First-principles data

PBEsol ΔSCF on r2SCAN+rVV10 geometries gives a surface Ru atom (bonded to 2 H and 9 Ru; level with the adsorbate-free surface's top heavy atom) beside reacted Hf(OEt)4 (turned into C8H21HfO4 (with H from the slab, on Ru)) on Ru(0001)-(1×1)-H with H in all fcc hollows (θ = 0.63 nm⁻²) (remark: its lab check passed, but had no case like this; other products may be lower) a Ru 3d5/2 core-level binding energy relative to E<sub>F</sub> (calibrated against one experimental peak) of 279.79 eV and a Ru 3d5/2 binding energy shift relative to the substrate peak of -0.21 eV.